Simulation summary

low-density a-InGaZnO4 (ρ = 5.24 g/cm³), Ga atom (bonded to 4 O; 3.85 Å from the defect) at interstitial H (charge -1; as a hydroxyl; nearest metals Ga at 2.3 Å, Zn at 2.6 Å, Ga at 2.7 Å, Ga at 3.0 Å and In at 3.6 Å) by r2SCAN (remark: not checked against measurements; a learned potential made the glass; metals trap two of the electrons, and in HSE06 such forms are almost never as stable as charge +1; without the cell's charged background, about 0.2 eV higher per unit of positive charge; with the core hole its sign may differ) => ΔE_B(Ga 1s, initial state) with respect to the pristine-film Ga average 0.04 eV, initial-state contribution to the Ga 1s binding energy shift, referenced to the same atom with no defect present 0.03 eV